First-principles data

When Zn3MgCsSb3 (Pmm2, orthorhombic) is calculated with r²SCAN, the volume per atom is 29 Å3/atom.